First-principles data

ZrTi3Fe2As3 (Amm2) by DFT-HSE06 (remark: doubtful) → mixing energy relative to Ti4Fe2As3 and Zr4Fe2As3 in the Amm2 structure -18.25 meV/atom
Zr2Ti2Fe2As3 (Amm2) by DFT (LDA) (remark: doubtful: it includes the strain energy of another functional's geometry) → mixing energy relative to Ti4Fe2As3 and Zr4Fe2As3 in the Amm2 structure -88.47 meV/atom